DFT results

crystal, system, theory, remark, result
decomposition of adsorbed CH₂C to adsorbed CH₂ and adsorbed atomic carbon on the Ir(211) surface, -, optB88-vdW//rev-vdW-DF2, not checked against measurements, reaction energy (each species adsorbed separately) 0.01 eV
"Si(100)-2×1:H, with a single H on every dimer atom", "reaction SiMe3(NMe2) → SiMe3* + NMe2* (opening one of the surface's Si-Si bonds; SiMe3(NMe2) = (dimethylamino)trimethylsilane), surface cell area 1.18 nm²", HSE06-D3(BJ)//r2SCAN+rVV10, not checked against measurements, reaction energy (from the separated reactants to the adsorbed products) -0.19 eV
conversion of adsorbed C₂H₅ and adsorbed oxygen into adsorbed C₂H₄ and adsorbed OH on W(110), -, optB88-vdW//rev-vdW-DF2, not checked against measurements, reaction energy (each species adsorbed separately) 0.68 eV
"Ru (0001), bare", "reaction PhSH → SPh* + H* (by S-H scission; PhSH = benzenethiol), surface cell area 1.01 nm²", RPBE//r2SCAN+rVV10, not checked against measurements, "reaction energy (from the separated reactants to the adsorbed products, with the surface annealed) -2.26 eV"
conversion of adsorbed MoO(OH)I₂ and adsorbed hydrogen into adsorbed MoOI₂ and adsorbed H₂O on Mo(111), -, rev-vdW-DF2, this method puts whole depositions too far uphill; a bond is so stretched that an adsorbate may be little more than its pieces, reaction energy (each species adsorbed separately) 1.17 eV
non-crystalline HfO₂ with 6.7 surface OH groups per square nanometer, "reaction [C4H12NSi]* + Ru(tmm)(CO)3 → [C4H12NSi]Ru(tmm)(CO)2* + CO (Ru(tmm)(CO)3 = tricarbonyl(trimethylenemethane)ruthenium) at a full inhibitor layer of bis(dimethylamino)dimethylsilane (bound by SiMe2(NMe2)2 + H* → SiC4H12N* + C2H7N; 1.7 per nm²), less one molecule per cell,, surface cell area 1.19 nm²", ωB97M-V//r2SCAN+rVV10, not checked against measurements; one patch of a glass that a learned potential made, reaction energy (from the separated reactants to the adsorbed products) 0.19 eV; reaction energy (from the separated reactants to the separated products) 0.65 eV
a-SiO₂ with Si-CH₃ species at an areal density of 4.1 nm⁻², "etch step (*O)2Si(CH3)2 + H2O(g) → (*O)Si(CH3)2(OH) + *OH (H2O breaking the Si-O back bond), site: Si, initial bonds: O 1.64 Å, O 1.65 Å, C 1.84 Å, C 1.85 Å, bond broken: 1.64 Å, cell area: 1.45 nm²", r2SCAN+rVV10, not checked against measurements; may include the release of crowding strain; one patch of a glass that a learned potential made; one site of one small amorphous model, reaction energy (from the separated reactants to the product) -0.40 eV
dissociation of adsorbed NH₃ to adsorbed NH₂ and H on Rh(111) with 1.9 preadsorbed acetylacetonate ligands per nm², "1.57 nm² cell, acac: acetylacetonate", RPBE//rev-vdW-DF2, not checked against measurements, reaction energy (each species adsorbed separately) 0.39 eV
Ta(NH₂)Cl₅* dissociation into TaCl₅* + NH₂* on the nitrogen-terminated (101̄1) surface of ε-TaN, -, RPBE//rev-vdW-DF2, this method puts whole depositions too far uphill, reaction energy (each species adsorbed separately) -2.07 eV
"Si₀.₅Ge₀.₅(100)-(2×1) surface, each dimer atom capped by one H", "etch step (*Ge)2(*GeH)SiH + H2O2(g) → (*Ge)2SiH(OH) + *GeH(OH) (H2O2 breaking the Si-Ge dimer bond), initial first coordination shell of one Si: H at 1.49 Å and Ge at 2.38, 2.39, 2.44 Å, in-plane cell area 1.22 nm²", r2SCAN+rVV10, not checked against measurements; one random arrangement of the alloy, reaction energy (from the separated reactants to the product) -4.66 eV
non-crystalline TiO₂ with 4.1 surface OH groups per square nanometer, "reaction O-H* + HfCpCl3 → O-HfCl3* + CpH (HfCpCl3 = trichloro(cyclopentadienyl)hafnium), surface cell area 1.46 nm²", HSE06-D3(BJ)//r2SCAN+rVV10, not checked against measurements; one patch of a glass that a learned potential made, reaction energy (from the separated reactants to the adsorbed products) -1.30 eV; reaction energy (from the separated reactants to the separated products) -0.68 eV; desorption energy of the gaseous product 0.62 eV
"loss of one H atom from adsorbed CH₃N(C)CH₃ to the Cu(111) surface, leaving CH₃N(C)CH₂* and H*", -, optB88-vdW//rev-vdW-DF2, not checked against measurements, reaction energy (each species adsorbed separately) 1.16 eV
*CH₃CCH → *CH₃CC + *H on RuAl(100) (Al-terminated), -, rev-vdW-DF2, not checked against measurements; the program warned about an electronic state, reaction energy (each species adsorbed separately) 0.41 eV
elementary step Ti(NH₃)I* → Ti(NH₃)* + I* at the N/Ti-terminated (100) surface of TiN, -, optB88-vdW//rev-vdW-DF2, this method puts whole depositions too far uphill, reaction energy (each species adsorbed separately) 1.03 eV